Task: estimate the r2SCAN+U result for Cu$_2$CoSiO$_5$ [C2/c, no. 15].
Answer: formation energy per atom -1.5 eV atom⁻¹

Task: estimate the r2SCAN result for Zr$_4$TaAl$_3$ [I4/mcm, no. 140].
Answer: formation energy per atom -0.4 eV atom⁻¹

Q: What does r2SCAN give for Fe$_3$IrSi$_4$ [R3, no. 146]?
A: The formation energy per atom is -0.4 eV atom⁻¹.

Q: What does r2SCAN give for ThMnSi$_2$ [Cmcm, no. 63]?
A: The formation energy per atom is -0.6 eV atom⁻¹.